Hf2SnSiO8 (I-4m2), +3% (100) biaxial strain by r2SCAN (remark: without LO-TO splitting) => maximum zone-center phonon frequency (no LO-TO splitting) 903 cm^-1
Ag2SiF6 (Fm-3m) by PBEsol (remark: doubtful) => harmonic average of the effective mass of holes over crystal directions 3.490 mₑ